Computed values

## AlNb6V (Pm-3, No. 200)
DFT-HSE06 results
remark: doubtful: it includes the strain energy of another functional's geometry
formation energy: -0.1 eV/atom

## Au2Cs3KP2 (Pm, No. 6)
PET-OMat-S+D3(BJ) (machine-learned potential) results
formation energy: -0.5 eV/atom

## Ni5RuSn2 (I4/mmm, No. 139)
DFT-PBEsol results
formation energy: -0.1 eV/atom

## monoclinic silver(I) carbonate
r2SCAN+D4 results
formation energy: -0.9 eV/atom
experiment: formation enthalpy -505.8 kJ/mol (298 K)